Computed values

Formula, Space group, Case, Functional, Remark, Computed band gap [eV]
orthorhombic Fe2InB2, Cmmm, -, rMS-RPBEl, not the ground state, 0.00
tetragonal CsLiMgS2, I-4m2, -, TM, -, 3.28
rhombohedral Na2RuBr6, R-3, -, PBEsol+DMFT, -, 0.00
tetragonal SnGeTe4, P-42c, -, r2SCAN, doubtful: it relaxed to a cell whose proportions differ from the given one's by over 8%, 0.08
orthorhombic VMoP2, Pmm2, superlattice period 3 + 3, HSE06, -, 0.00
monoclinic Mg6HfZr2In3, C2/m, -, r2SCAN, -, 0.00
tetragonal Sr2Pd, I4/mcm, -, OFR2, -, 0.00
rock-salt BaTe, Fm-3m, -, HSE06, -, 2.31
Mo2Cr3Fe, R-3m, at 4 GPa, HSE06, -, 0.00
Be2HgZnSe4, Cm, +3.6% shear strain between [100] and [010], HSE06, -, 2.05
monoclinic CuAgB2S2Se2, C2, "+1.6% biaxial strain parallel to (010), zero out-of-plane strain", HSE06, -, 2.68
trigonal GeSi10C, P3m1, -, LDA (VWN), -, 0.00
orthorhombic LaGeN2F, Cmcm, uniaxially strained by -1.6% along [100], HSE06, -, 2.64
RbLi2InBr5Cl, P1, at 2 GPa, PBEsol, -, 3.02
AlInSbBi, Pmm2, -0.8% biaxial strain in the (010) plane, vdW-DF2, -, 0.00
TiMoCu6, P4/mmm, -, HISS, -, 0.00